First-principles data

When a neutral V$_{\mathrm{Se}}$ center in Mg$_{2}$SiSe$_{4}$ in Pnma is calculated with r2SCAN+rVV10, the change of the net moment by a vacancy is 0.00 μB. When a neutral V$_{\mathrm{S}}$ center in NaBiS$_{2}$ in R-3m is calculated with r2SCAN+rVV10, the change of the net moment by a vacancy is 0.00 μB. We ran DFT (r2SCAN) on a neutral O vacancy in ScIr2O6 in P-31m and found that its change of the net moment by a vacancy is 0.38 μB. When a neutral Sr vacancy in SrAg2 in Imma is calculated with DFT (r2SCAN), the change of the net moment by a vacancy is 0.00 μB. We ran r2SCAN+U on a neutral V$_{\mathrm{O}}$ center in Li$_{2}$CoTi$_{4}$O$_{4}$(PO$_{4}$)$_{4}$ in P1 and found that its change of the net moment by a vacancy is 0.00 μB. When a neutral V$_{\mathrm{O}}$ center in CrNbO$_{4}$ in I4$_{1}$md is calculated with DFT (r2SCAN), the change of the net moment by a vacancy is 0.00 μB. We ran DFT (r2SCAN) on a neutral V$_{\mathrm{N}}$ center in YZr$_{4}$N$_{4}$ in C2/m and found that its change of the net moment by a vacancy is 0.00 μB. We ran DFT (r2SCAN) on a neutral V$_{\mathrm{Pt}}$ center in Ca$_{2}$Pt$_{2}$Zn in Immm and found that its change of the net moment by a vacancy is 0.00 μB. When a neutral La vacancy in LaBO3 in Pnma is calculated with DFT (r2SCAN), the change of the net moment by a vacancy is 1 μB. We ran DFT (r2SCAN) on a neutral N vacancy in Y3Si6N11 in P4bm and found that its change of the net moment by a vacancy is 1 μB. We ran hybrid DFT (HSE06) on a neutral O vacancy in PKU-5 (Al4B6O15) and found that its change of the net moment by a vacancy is 0.00 μB. We ran r2SCAN+U on a neutral V$_{\mathrm{Mn}}$ center in jimboite (Mn$_{3}$(BO$_{3}$)$_{2}$) and found that its change of the net moment by a vacancy is 7 μB.